Simulation summary

ωB97X-D3(BJ) gives an intermediate of the gas-phase ligand exchange Cu(iPr-amd) + Al(CH3)2Cl → CuCl + Al(iPr-amd)(CH3)2 (singlet, with both the old and the new bonds; iPr-amd: N,N'-diisopropylacetamidinate) a separation of the aluminum and nitrogen atoms between which the reaction forms a bond of 1.93 Å and an Al-N MBO (bond formed on reaction) of 0.71.

HSE06 hybrid DFT gives Ag on C's site in C (space group Fd-3m) (in its lowest form at each charge) (remark: the spin is unsure) a trap level Et − Ev (0/1-) of 3.37 eV, a dε(0/-1)/dP, referenced to the VBM of 3 meV/GPa and a pressure coefficient of the (0/-1) transition level relative to the conduction band, as depth below the CBM of 2 meV/GPa.

rev-vdW-DF2 gives the reaction SiF2CH3* → CH3* + SiF2* on Si-terminated CoSi2(111) a carbon-silicon distance in the activated complex (bond being broken) of 2.18 Å, a rigid-slab imaginary frequency at the first-order saddle point, given as a positive number of 152 cm^-1, a q_ads(TS), net Bader charge of -0.23 e and a ΔZPE‡ (forward) of -0.02 eV.

LC-ωPBE gives a near-interface N dangling bond back-bonded to three Ga atoms in Si3N4/GaN(1-100) (1.0 Å into the GaN from interface 2, total charge 0, reaction: N• + H2 → N-H + H) (remark: one path at one site in one model; the start was held apart, and is no minimum; a doubtful saddle; no saddle lies above both ends; more than one step, with one saddle converged; not checked against measurements) a forward activation energy of 0.00 eV.

transition-state theory on ωB97M-V//r2SCAN+rVV10 predicts that the reaction O-[C2H6ClSi]* + Hf(NMe2)4 → O-Hf(NMe2)3* + [C2H6ClSi]NMe2 (Hf(NMe2)4 = tetrakis(dimethylamido)hafnium) at a full inhibitor layer of dichlorodimethylsilane (bound by SiMe2Cl2 + H* → SiC2H6Cl* + HCl; 2.8 per nm²) on OH-terminated amorphous SiO2 (4.1 OH nm⁻²) (1.45 nm² cell, gas at 10 Pa) (remark: not checked against measurements; an unconfirmed saddle; one patch of a glass that a learned potential made; the slab has a lower form; with estimated vibrations) has a common logarithm of the forward reaction rate coefficient (per second, from the adsorbed state) at 250 °C of -14.5.

HSE06 hybrid DFT predicts that a C atom occupying an Al lattice site (C_{Al}) in α-aluminium oxide (in its lowest form at each charge) (remark: the supercell may bias an open shell's anisotropy; not checked against measurements) has a ΔEf (q = 0) at a hydrostatic volume change ΔV/V0 = -1.5% of -8 meV, a ΔEf (q = 0) at a hydrostatic volume change ΔV/V0 = +1.5% of -1 meV, a change in defect formation energy at -2% biaxial strain in the (001) plane for charge state 0 of -340 meV, a strain-induced shift in formation energy for charge state q = 0, uniaxial stress along [100], ε = -1% of -57 meV and a strain-induced shift in formation energy for charge state q = 0, uniaxial stress along [100], ε = +1% of 49 meV.

HSE06 hybrid DFT gives a Hf atom (bonded to 5 O at 1.94 to 2.22 Å; 2.4 Å into the amorphous HfO2 from the interface) in a stack of HfO2/Ge(001) interface (remark: one small model of the interface) a ground-state IAO charge of Hf of 1.56 e.

RPBE + harmonic transition-state theory on rescaled r2SCAN geometries and vibrations gives O interstitial migration in Ni2Si (dinickel silicide) (space group Pnma, #62) (in the fastest direction, along [010], under 1 bar of O2, as if the solution stayed dilute and no compound formed) (remark: not checked against measurements) a log₁₀ of the permeability Φ (atoms m⁻¹ s⁻¹) at 100 °C of 0.1, a log₁₀ of the permeability Φ (atoms m⁻¹ s⁻¹) at 400 °C of 7.8 and a log₁₀ of the permeability Φ (atoms m⁻¹ s⁻¹) at 800 °C of 11.4.

DFT (PBEsol) gives ScAuSi (space group P-6m2) (r2SCAN structure) an average Fermi velocity of 4.43 ×10⁵ m/s.

transition-state theory on rev-vdW-DF2//r2SCAN+rVV10 predicts that MoCl5 adsorbed on a full inhibitor layer of pyridine (bound by pyridine → C5H4N* + ½ H2; 4.7 per nm²), less one molecule per cell, on clean W(110) (1.48 nm² cell) (remark: not checked against measurements; the inhibitors move aside, over an unknown barrier; with estimated vibrations) has an Arrhenius E_des for intact molecular desorption at 400 °C of 4.10 eV, a log10[k_des,mol (s⁻¹)] at 250 °C of -20.8, a log10[k_des,mol (s⁻¹)] at 400 °C of -12.0 and a log10[k_des,mol (s⁻¹)] at 550 °C of -6.4.

PW6B95-D3(BJ)//ωB97X-D3(BJ) predicts that the gas-phase protolysis Al(CH3CH(CH3)O)(CH3)2 + HI → Al(CH3)2I + CH3CH(CH3)OH has a reaction enthalpy ΔHr (298 K) of -16.3 kJ mol⁻¹.

HSE06 hybrid DFT predicts that a Ta atom occupying a Hf lattice site (Ta_{Hf}) in monoclinic hafnium dioxide (in its lowest form at each charge) (remark: the supercell may bias an open shell's anisotropy; not checked against measurements) has an algebraically smallest eigenvalue of Pij, the elastic dipole tensor, in the 0 charge state (positive if the crystal expands) of -5.1 eV, a P2 (q = 0), elastic dipole tensor eigenvalue with P1 ≤ P2 ≤ P3 (positive for expansion) of -2.3 eV and a largest eigenvalue of the defect force-dipole tensor at charge 0 (positive when the defect expands the lattice) of -0.4 eV.